Relaxed structures from a DFT study of SiH2Cl2 adsorbed on Si-terminated NbSi2(10-12) precovered with 3.9 N(CH3)2 per nm²

They can include metastable forms and reference structures, such as a clean host or a free molecule. Learned potentials proposed many of the starting structures, and made any amorphous part.

A slab (C12Cl2H38N6Nb27Si61), relaxed in rev-vdW-DF2 with the first 45 atoms held:
146
Lattice="14.3393 0 0 -4.658 10.7008 0 0 0 27.5" pbc="T T F"
Si 10.837 1.617 6
Si 6.56 2.243 6.037
Si -0.275 5.184 6
Si 9.787 5.81 6.037
Si 2.952 8.751 6
Si -1.325 9.377 6.037
Si 13.782 0.504 6.487
Si 2.67 4.071 6.487
Si 5.897 7.638 6.487
Nb 8.364 0.541 6.881
Si 4.105 1.081 6.863
Nb 11.592 4.108 6.881
Si 7.332 4.648 6.863
Nb 0.479 7.674 6.881
Si 10.559 8.215 6.863
Nb 0.284 2.986 7.313
Nb 3.511 6.553 7.313
Nb 6.738 10.12 7.313
Nb 1.702 0.082 7.744
Nb 4.929 3.648 7.744
Nb 8.156 7.215 7.744
Si 9.119 3.031 7.763
Si -1.993 6.598 7.763
Si 1.234 10.165 7.763
Si 12.238 1.901 8.138
Si 1.126 5.468 8.138
Si 4.353 9.035 8.138
Si 6.803 2.023 8.588
Si 2.526 2.649 8.626
Si 10.03 5.59 8.588
Si 5.753 6.216 8.626
Si -1.082 9.157 8.588
Si 8.981 9.783 8.626
Si 9.748 0.911 9.076
Si -1.364 4.478 9.076
Si 1.863 8.045 9.076
Nb 4.331 0.947 9.47
Si 0.071 1.487 9.451
Nb 7.558 4.514 9.47
Si 3.298 5.054 9.451
Nb 10.785 8.081 9.47
Si 6.525 8.621 9.451
Nb 10.589 3.393 9.901
Nb -0.523 6.96 9.901
Nb 2.704 10.526 9.901
Nb 12 0.501 10.306
Si 5.076 3.441 10.302
Nb 0.891 4.076 10.306
Si 8.3 7.01 10.311
Nb 4.114 7.644 10.308
Si -2.788 10.572 10.305
Si 8.225 2.294 10.702
Si 11.438 5.867 10.703
Si 0.345 9.418 10.718
Si 2.711 2.45 11.206
Si 12.844 3.054 11.172
Si 1.726 6.64 11.189
Si 9.149 9.574 11.199
Si 4.952 10.19 11.176
Si 5.928 6.04 11.31
Si 5.755 1.354 11.673
Si -2.168 8.482 11.658
Si 8.964 4.887 11.758
Nb 0.325 1.373 12.012
Nb 3.526 4.966 12.037
Nb 6.783 8.527 11.991
Si 10.391 1.863 12.144
Si -0.603 5.365 12.23
Si 2.542 9.025 12.213
Nb 9.81 7.356 12.343
Nb 3.344 0.232 12.386
Nb 6.555 3.783 12.358
Nb 7.988 0.821 12.84
Si 12.194 0.332 12.929
Si 1.19 3.803 12.926
Nb 11.227 4.322 12.88
Si 4.386 7.469 12.913
Nb 0.04 8.04 12.982
Si 4.16 2.665 13.12
Si -3.714 9.794 13.123
Si 7.452 6.295 13.289
Si -2.249 6.685 13.411
Si 0.965 10.455 13.519
Si 8.816 3.2 13.562
Si 13.041 2.618 13.775
Si 1.765 6.167 13.81
Si 5.21 9.77 13.825
H -2.926 9.114 14.698
N 6.666 0.448 14.836
N 10.031 3.694 14.848
H 0.394 8.209 14.791
H 5.889 2.422 14.963
N 7.355 6.305 15.039
Si -1.412 8.736 15
H 10.302 1.614 15.088
H 3.591 4.415 15.081
H 9.772 5.76 15.14
H 5.98 4.725 15.175
H 8.27 8.196 15.192
H 2.703 9.196 15.264
H 14.129 0.42 15.423
N -0.821 2.44 15.455
N 2.166 5.92 15.502
H 4.424 7.55 15.541
N 5.579 9.32 15.514
C 6.315 1.649 15.614
C 10.3 2.522 15.7
C 10.024 4.873 15.719
H 11.66 0.143 15.841
H -1.214 4.491 15.77
C 6.703 5.262 15.81
C 8.017 7.336 15.831
C 2.487 10.135 15.789
H 1.075 1.563 15.892
C 3.08 4.876 15.937
C -0.011 1.351 15.975
H 7.234 2.053 16.072
H 11.027 5.011 16.147
H 11.275 2.621 16.196
C -0.658 3.66 16.23
H 7.406 4.516 16.225
C 4.888 8.269 16.235
H 0.406 3.962 16.274
H 8.947 6.989 16.314
H 0.979 7.452 16.346
Cl -1.042 10.419 16.265
H 3.407 10.505 16.265
H 5.591 1.406 16.408
C 6.314 10.199 16.407
H 9.507 2.429 16.466
H 2.551 4.074 16.49
H 9.315 4.743 16.556
H 3.845 5.297 16.615
Cl -1.834 7.326 16.577
H 7.361 7.678 16.641
H 1.724 9.944 16.565
H 6.15 5.696 16.661
C 1.616 6.618 16.651
H 5.586 7.72 16.888
H 4.095 8.657 16.903
H 10.309 0.144 17.019
H -0.245 1.179 17.042
H 6.92 9.606 17.115
H -1.015 3.523 17.269
H 1.006 5.94 17.278
H 2.432 7.012 17.285

A slab (C12Cl2H38N6Nb27Si61), relaxed in rev-vdW-DF2 with the first 45 atoms held:
146
Lattice="14.3393 0 0 -4.658 10.7008 0 0 0 27.5" pbc="T T F"
Si 10.837 1.617 6
Si 6.56 2.243 6.037
Si -0.275 5.184 6
Si 9.787 5.81 6.037
Si 2.952 8.751 6
Si -1.325 9.377 6.037
Si 13.782 0.504 6.487
Si 2.67 4.071 6.487
Si 5.897 7.638 6.487
Nb 8.364 0.541 6.881
Si 4.105 1.081 6.863
Nb 11.592 4.108 6.881
Si 7.332 4.648 6.863
Nb 0.479 7.674 6.881
Si 10.559 8.215 6.863
Nb 0.284 2.986 7.313
Nb 3.511 6.553 7.313
Nb 6.738 10.12 7.313
Nb 1.702 0.082 7.744
Nb 4.929 3.648 7.744
Nb 8.156 7.215 7.744
Si 9.119 3.031 7.763
Si -1.993 6.598 7.763
Si 1.234 10.165 7.763
Si 12.238 1.901 8.138
Si 1.126 5.468 8.138
Si 4.353 9.035 8.138
Si 6.803 2.023 8.588
Si 2.526 2.649 8.626
Si 10.03 5.59 8.588
Si 5.753 6.216 8.626
Si -1.082 9.157 8.588
Si 8.981 9.783 8.626
Si 9.748 0.911 9.076
Si -1.364 4.478 9.076
Si 1.863 8.045 9.076
Nb 4.331 0.947 9.47
Si 0.071 1.487 9.451
Nb 7.558 4.514 9.47
Si 3.298 5.054 9.451
Nb 10.785 8.081 9.47
Si 6.525 8.621 9.451
Nb 10.589 3.393 9.901
Nb -0.523 6.96 9.901
Nb 2.704 10.526 9.901
Nb 12.004 0.505 10.303
Si 5.073 3.422 10.299
Nb 0.889 4.072 10.304
Si 8.318 7.016 10.306
Nb 4.117 7.632 10.298
Si -2.797 10.555 10.309
Si 8.228 2.286 10.709
Si 11.453 5.85 10.725
Si 0.333 9.419 10.729
Si 4.936 10.184 11.136
Si 2.702 2.442 11.226
Si 12.827 3.063 11.198
Si 1.726 6.628 11.203
Si 9.174 9.584 11.208
Si 5.926 6.044 11.299
Si 5.711 1.319 11.719
Si 8.984 4.893 11.736
Si -2.138 8.46 11.73
Nb 0.313 1.381 12.013
Nb 3.547 4.945 12.009
Nb 6.785 8.548 11.98
Si 10.407 1.883 12.188
Si -0.715 5.45 12.208
Si 2.529 9.024 12.203
Nb 6.553 3.781 12.343
Nb 3.331 0.227 12.39
Nb 9.808 7.365 12.366
Si 12.246 0.339 12.909
Nb 7.948 0.847 12.88
Si 1.096 3.861 12.901
Nb 11.22 4.357 12.907
Si 4.34 7.417 12.934
Nb 0.109 7.937 12.899
Si 4.15 2.671 13.141
Si -3.749 9.784 13.139
Si 7.414 6.314 13.245
Si 5.116 9.845 13.516
Si 8.794 3.241 13.556
Si -2.3 6.791 13.58
Si 0.933 10.32 13.597
Si 13.05 2.621 13.846
Si 1.838 6.068 13.836
N 6.691 0.408 14.86
N 9.924 3.804 14.89
N -1.242 7.557 14.874
N 7.033 6.364 14.953
H -2.014 9.543 14.971
H 10.461 1.75 15.136
H 5.69 2.273 15.055
H 6.14 4.465 15.056
H 9.44 5.846 15.223
H 7.946 8.242 15.229
H 2.958 9.235 15.234
H 14.031 0.208 15.269
H 2.339 3.535 15.269
H -0.478 5.636 15.348
N -0.903 2.216 15.52
N 2.286 5.634 15.492
C 6.181 5.409 15.623
C -1.693 8.733 15.638
C 6.182 1.521 15.682
C 10.191 2.622 15.745
H 5.144 5.787 15.707
C 7.261 7.553 15.746
C 9.668 4.942 15.792
C 2.633 10.127 15.784
C -0.826 6.541 15.857
H 6.307 8.098 15.93
C -0.158 1.05 15.958
H 0.935 1.244 16.016
C 2.637 4.316 15.983
H 2.054 7.611 16.137
H 7.023 2.001 16.212
H -1.606 4.06 16.227
H 3.724 4.205 16.17
H -0.851 9.109 16.246
H 9.291 2.378 16.341
H -2.532 8.471 16.311
H 3.511 10.579 16.276
H 5.452 1.154 16.429
H 11.006 2.841 16.443
H 10.574 5.122 16.396
H 8.833 4.72 16.483
H -1.672 6.285 16.525
C 2.502 6.671 16.481
H -0.01 6.938 16.477
C -0.966 3.232 16.554
H 6.553 5.189 16.645
H 1.903 9.834 16.564
H 6.514 10.656 16.638
H 3.58 6.857 16.674
H 7.695 7.287 16.729
H 0.033 3.646 16.795
H 2.119 4.118 16.942
H 13.839 0.74 16.963
H 2.039 6.396 17.449
H 12.958 2.812 17.491
H 5.094 9.097 17.952
Si 6.118 10.169 17.981
Cl 7.79 9.45 18.945
Cl 10.003 1.048 19.057

A slab (C12Cl2H38N6Nb27Si61), relaxed in rev-vdW-DF2 with the first 45 atoms held:
146
Lattice="14.3393 0 0 -4.658 10.7008 0 0 0 27.5" pbc="T T F"
Si 10.837 1.617 6
Si 6.56 2.243 6.037
Si -0.275 5.184 6
Si 9.787 5.81 6.037
Si 2.952 8.751 6
Si -1.325 9.377 6.037
Si 13.782 0.504 6.487
Si 2.67 4.071 6.487
Si 5.897 7.638 6.487
Nb 8.364 0.541 6.881
Si 4.105 1.081 6.863
Nb 11.592 4.108 6.881
Si 7.332 4.648 6.863
Nb 0.479 7.674 6.881
Si 10.559 8.215 6.863
Nb 0.284 2.986 7.313
Nb 3.511 6.553 7.313
Nb 6.738 10.12 7.313
Nb 1.702 0.082 7.744
Nb 4.929 3.648 7.744
Nb 8.156 7.215 7.744
Si 9.119 3.031 7.763
Si -1.993 6.598 7.763
Si 1.234 10.165 7.763
Si 12.238 1.901 8.138
Si 1.126 5.468 8.138
Si 4.353 9.035 8.138
Si 6.803 2.023 8.588
Si 2.526 2.649 8.626
Si 10.03 5.59 8.588
Si 5.753 6.216 8.626
Si -1.082 9.157 8.588
Si 8.981 9.783 8.626
Si 9.748 0.911 9.076
Si -1.364 4.478 9.076
Si 1.863 8.045 9.076
Nb 4.331 0.947 9.47
Si 0.071 1.487 9.451
Nb 7.558 4.514 9.47
Si 3.298 5.054 9.451
Nb 10.785 8.081 9.47
Si 6.525 8.621 9.451
Nb 10.589 3.393 9.901
Nb -0.523 6.96 9.901
Nb 2.704 10.526 9.901
Nb 12.004 0.504 10.296
Si 5.073 3.422 10.3
Nb 0.889 4.072 10.305
Si 8.318 7.014 10.308
Nb 4.117 7.63 10.297
Si -2.798 10.556 10.311
Si 8.227 2.288 10.708
Si 11.451 5.85 10.726
Si 0.331 9.419 10.729
Si 4.936 10.18 11.13
Si 2.705 2.443 11.23
Si 12.829 3.063 11.199
Si 1.725 6.627 11.202
Si 9.177 9.585 11.208
Si 5.929 6.043 11.301
Si 5.71 1.32 11.722
Si 8.981 4.894 11.743
Si -2.142 8.464 11.734
Nb 0.314 1.379 12.012
Nb 3.548 4.946 12.009
Nb 6.785 8.547 11.978
Si 10.404 1.885 12.184
Si -0.715 5.448 12.207
Si 2.526 9.022 12.199
Nb 6.553 3.781 12.349
Nb 3.333 0.228 12.395
Nb 9.805 7.367 12.369
Si 12.234 0.322 12.89
Nb 7.952 0.843 12.874
Si 1.094 3.852 12.906
Nb 11.218 4.353 12.907
Si 4.338 7.416 12.932
Nb 0.108 7.936 12.898
Si 4.153 2.671 13.149
Si -3.752 9.789 13.149
Si 7.406 6.321 13.263
Si 5.115 9.84 13.509
Si 8.794 3.236 13.564
Si -2.301 6.787 13.576
Si 0.938 10.319 13.601
Si 12.988 2.554 13.833
Si 1.832 6.065 13.828
N 6.717 0.398 14.854
N 9.921 3.797 14.901
N -1.243 7.545 14.872
N 7.017 6.402 14.97
H -2.014 9.531 14.969
H 5.707 2.257 15.064
H 6.155 4.49 15.097
H 13.641 0.043 15.232
H 10.443 1.739 15.179
H 9.425 5.841 15.209
H 7.893 8.301 15.213
H 2.957 9.211 15.218
H 2.336 3.542 15.271
H -0.47 5.629 15.348
N 13.357 2.115 15.499
N 2.276 5.639 15.489
C -1.687 8.724 15.636
C 6.238 1.519 15.677
C 6.187 5.439 15.657
H 5.146 5.802 15.75
C 7.226 7.609 15.749
C 10.199 2.629 15.773
C 9.667 4.947 15.787
C 2.657 10.107 15.773
C -0.833 6.528 15.857
H 6.269 8.14 15.944
C 13.852 0.835 15.964
C 2.644 4.327 15.977
H 0.609 0.846 16.138
H 3.735 4.222 16.146
H 2.016 7.611 16.139
H 7.094 2.016 16.165
H -1.448 4.033 16.197
H -0.841 9.097 16.238
H -2.521 8.463 16.318
H 3.552 10.54 16.253
H 9.311 2.407 16.397
H 11.037 2.855 16.442
H 10.577 5.143 16.379
H 5.553 1.149 16.463
C -0.903 3.139 16.522
H 8.839 4.73 16.489
H -1.685 6.263 16.512
C 2.479 6.677 16.479
H -0.029 6.929 16.491
H 1.93 9.828 16.56
H 2.924 1.156 16.73
H 0.141 3.432 16.744
H 6.572 5.234 16.677
H 3.554 6.88 16.67
H 7.68 7.362 16.729
H 13.362 0.563 16.918
H 2.14 4.136 16.946
H 2.022 6.393 17.448
H 12.992 2.78 17.471
Si 3.272 1.414 18.149
H 4.166 2.582 18.336
Cl -0.428 10.451 18.905
Cl 1.544 1.738 19.217

A slab (C12Cl2H38N6Nb27Si61), relaxed in rev-vdW-DF2 with the first 45 atoms held:
146
Lattice="14.3393 0 0 -4.658 10.7008 0 0 0 27.5" pbc="T T F"
Si 10.837 1.617 6
Si 6.56 2.243 6.037
Si -0.275 5.184 6
Si 9.787 5.81 6.037
Si 2.952 8.751 6
Si -1.325 9.377 6.037
Si 13.782 0.504 6.487
Si 2.67 4.071 6.487
Si 5.897 7.638 6.487
Nb 8.364 0.541 6.881
Si 4.105 1.081 6.863
Nb 11.592 4.108 6.881
Si 7.332 4.648 6.863
Nb 0.479 7.674 6.881
Si 10.559 8.215 6.863
Nb 0.284 2.986 7.313
Nb 3.511 6.553 7.313
Nb 6.738 10.12 7.313
Nb 1.702 0.082 7.744
Nb 4.929 3.648 7.744
Nb 8.156 7.215 7.744
Si 9.119 3.031 7.763
Si -1.993 6.598 7.763
Si 1.234 10.165 7.763
Si 12.238 1.901 8.138
Si 1.126 5.468 8.138
Si 4.353 9.035 8.138
Si 6.803 2.023 8.588
Si 2.526 2.649 8.626
Si 10.03 5.59 8.588
Si 5.753 6.216 8.626
Si -1.082 9.157 8.588
Si 8.981 9.783 8.626
Si 9.748 0.911 9.076
Si -1.364 4.478 9.076
Si 1.863 8.045 9.076
Nb 4.331 0.947 9.47
Si 0.071 1.487 9.451
Nb 7.558 4.514 9.47
Si 3.298 5.054 9.451
Nb 10.785 8.081 9.47
Si 6.525 8.621 9.451
Nb 10.589 3.393 9.901
Nb -0.523 6.96 9.901
Nb 2.704 10.526 9.901
Nb 12 0.5 10.306
Si 5.076 3.441 10.302
Nb 0.891 4.076 10.306
Si 8.3 7.01 10.311
Nb 4.114 7.644 10.309
Si -2.788 10.572 10.305
Si 8.225 2.294 10.702
Si 11.438 5.867 10.703
Si 0.345 9.418 10.718
Si 2.711 2.45 11.206
Si 12.844 3.054 11.172
Si 1.726 6.64 11.189
Si 9.15 9.574 11.199
Si 4.952 10.19 11.176
Si 5.928 6.04 11.311
Si 5.755 1.354 11.672
Si -2.168 8.483 11.659
Si 8.964 4.888 11.758
Nb 0.325 1.374 12.012
Nb 3.527 4.967 12.037
Nb 6.783 8.527 11.991
Si 10.392 1.863 12.144
Si -0.604 5.366 12.23
Si 2.542 9.026 12.214
Nb 9.81 7.356 12.343
Nb 3.344 0.233 12.386
Nb 6.555 3.783 12.358
Nb 7.988 0.821 12.839
Si 12.194 0.332 12.929
Si 1.189 3.803 12.926
Nb 11.227 4.322 12.88
Si 4.386 7.47 12.913
Nb 0.04 8.04 12.981
Si 4.16 2.666 13.119
Si -3.716 9.794 13.124
Si 7.451 6.295 13.288
Si -2.249 6.686 13.412
Si 0.964 10.456 13.519
Si 8.815 3.2 13.56
Si 13.042 2.62 13.775
Si 1.763 6.165 13.811
Si 5.21 9.771 13.826
H -2.924 9.118 14.7
N 6.665 0.451 14.835
N 10.029 3.695 14.846
H 0.391 8.209 14.793
H 5.89 2.426 14.96
N 7.35 6.307 15.038
Si -1.41 8.736 15.001
H 10.305 1.616 15.086
H 3.576 4.401 15.086
H 9.764 5.761 15.138
H 5.97 4.732 15.173
H 8.279 8.191 15.19
H 2.702 9.2 15.265
H 14.134 0.424 15.423
N -0.821 2.442 15.455
N 2.162 5.918 15.503
H 4.419 7.556 15.546
N 5.578 9.323 15.515
C 6.315 1.653 15.612
C 10.299 2.524 15.698
C 10.016 4.874 15.717
H 11.662 0.145 15.839
H -1.221 4.492 15.771
C 6.692 5.267 15.809
C 8.014 7.336 15.831
C 2.487 10.139 15.789
H 1.075 1.57 15.9
C 3.071 4.87 15.94
C -0.011 1.354 15.977
H 7.233 2.056 16.071
H 11.017 5.016 16.15
H 11.272 2.624 16.198
C -0.666 3.662 16.234
H 7.393 4.519 16.226
C 4.885 8.275 16.239
H 0.397 3.965 16.287
H 8.936 6.983 16.323
H 0.988 7.462 16.345
Cl -1.038 10.417 16.268
H 3.408 10.51 16.262
H 5.588 1.411 16.405
C 6.316 10.203 16.406
H 9.504 2.428 16.462
H 2.537 4.076 16.5
H 9.304 4.742 16.552
H 3.84 5.29 16.614
Cl -1.832 7.325 16.578
H 7.354 7.689 16.633
H 1.726 9.951 16.567
H 6.139 5.703 16.658
C 1.619 6.623 16.651
H 5.582 7.726 16.893
H 4.094 8.667 16.906
H 10.312 0.15 17.018
H -0.25 1.179 17.043
H 6.921 9.61 17.115
H -1.031 3.522 17.27
H 1.005 5.952 17.281
H 2.439 7.013 17.283

A slab (C12Cl2H38N6Nb27Si61), relaxed in rev-vdW-DF2 with the first 45 atoms held:
146
Lattice="14.3393 0 0 -4.658 10.7008 0 0 0 27.5" pbc="T T F"
Si 10.837 1.617 6
Si 6.56 2.243 6.037
Si -0.275 5.184 6
Si 9.787 5.81 6.037
Si 2.952 8.751 6
Si -1.325 9.377 6.037
Si 13.782 0.504 6.487
Si 2.67 4.071 6.487
Si 5.897 7.638 6.487
Nb 8.364 0.541 6.881
Si 4.105 1.081 6.863
Nb 11.592 4.108 6.881
Si 7.332 4.648 6.863
Nb 0.479 7.674 6.881
Si 10.559 8.215 6.863
Nb 0.284 2.986 7.313
Nb 3.511 6.553 7.313
Nb 6.738 10.12 7.313
Nb 1.702 0.082 7.744
Nb 4.929 3.648 7.744
Nb 8.156 7.215 7.744
Si 9.119 3.031 7.763
Si -1.993 6.598 7.763
Si 1.234 10.165 7.763
Si 12.238 1.901 8.138
Si 1.126 5.468 8.138
Si 4.353 9.035 8.138
Si 6.803 2.023 8.588
Si 2.526 2.649 8.626
Si 10.03 5.59 8.588
Si 5.753 6.216 8.626
Si -1.082 9.157 8.588
Si 8.981 9.783 8.626
Si 9.748 0.911 9.076
Si -1.364 4.478 9.076
Si 1.863 8.045 9.076
Nb 4.331 0.947 9.47
Si 0.071 1.487 9.451
Nb 7.558 4.514 9.47
Si 3.298 5.054 9.451
Nb 10.785 8.081 9.47
Si 6.525 8.621 9.451
Nb 10.589 3.393 9.901
Nb -0.523 6.96 9.901
Nb 2.704 10.526 9.901
Nb 12.018 0.49 10.302
Si 5.078 3.447 10.309
Nb 0.894 4.069 10.316
Si 8.321 7.001 10.32
Nb 4.109 7.642 10.304
Si -2.813 10.567 10.316
Si 8.208 2.305 10.699
Si 11.427 5.88 10.705
Si 0.34 9.414 10.725
Si 2.728 2.441 11.231
Si 12.867 3.069 11.189
Si 5.928 5.995 11.16
Si 1.733 6.702 11.178
Si 4.949 10.19 11.173
Si 9.181 9.528 11.341
Si 5.746 1.34 11.727
Si 8.906 4.909 11.679
Si -2.209 8.465 11.739
Nb 0.294 1.361 12.03
Nb 3.535 4.978 11.985
Nb 6.747 8.496 12.006
Si -0.65 5.438 12.13
Si 10.487 1.812 12.186
Si 2.544 9.03 12.211
Nb 3.317 0.213 12.38
Nb 6.574 3.789 12.351
Nb 9.784 7.25 12.466
Si 12.23 0.184 12.898
Nb 8.007 0.813 12.876
Si 1.201 3.612 12.939
Nb 11.177 4.426 12.851
Si 4.363 7.42 12.906
Nb 0.071 8.006 12.923
Si 7.236 6.215 13.144
Si 4.165 2.771 13.248
Si -3.628 9.839 13.342
Si 8.896 3.173 13.441
Si 1.544 5.838 13.451
Si -2.154 6.829 13.521
Si 0.919 10.437 13.558
Si 12.774 2.441 13.753
Si 5.078 9.699 13.788
H 12.302 4.029 14.244
H 9.474 7.051 14.46
N 6.74 0.401 14.831
Si 10.004 5.59 14.829
H 2.733 0.955 14.918
N 3.849 2.722 14.97
N 1.171 6.563 15.033
H 8.39 9.313 14.964
H 6.323 2.48 15.053
N -3.849 9.541 15.066
H -0.663 5.479 15.176
H 2.561 9.09 15.176
H 0.556 1.272 15.266
H 4.51 4.693 15.29
H 3.143 7.268 15.402
H 5.72 7.327 15.399
N 13.031 2.204 15.477
N 5.512 9.425 15.466
H -1.786 9.542 15.528
C 3.31 1.564 15.638
C 6.643 1.624 15.65
C 9.21 9.275 15.695
H 10.085 0.796 15.821
C 0.1 5.928 15.823
C 2.37 9.995 15.754
C 4.162 3.82 15.864
C 0.004 1.883 15.99
Cl 8.24 5.009 15.986
C 2.27 6.892 15.95
C -2.76 9.508 16.033
H 4.079 0.904 16.085
H 7.64 1.85 16.061
H 11.197 3.069 16.072
C 5.797 8.16 16.114
H 0.598 2.802 16.188
H 9.198 8.278 16.176
C 5.738 10.57 16.33
H 2.625 1.868 16.448
H 3.261 4.104 16.44
H 1.507 9.826 16.428
H 3.256 10.22 16.362
H 5.948 1.472 16.496
C 12.182 2.813 16.486
H 0.525 5.132 16.465
H 2.579 5.986 16.498
H -0.388 6.676 16.466
H 6.816 8.139 16.543
H 9.006 10.022 16.486
H 4.948 3.554 16.597
Cl 11.104 6.113 16.588
H -2.8 8.577 16.618
H 6.807 10.669 16.592
H 1.939 7.632 16.694
H -2.835 10.353 16.746
H -0.072 1.327 16.943
H 12.624 3.736 16.904
H 5.086 7.973 16.945
H 12.028 2.107 17.323
H 5.169 10.482 17.278
